First-principles data

According to GGA-PBEsol, RbNaCdO$_{2}$ [C2/m, No. 12] (remark: doubtful) has an average high-frequency dielectric constant of 4.072 and a long-wavelength index of refraction (isotropic average) of 2.018.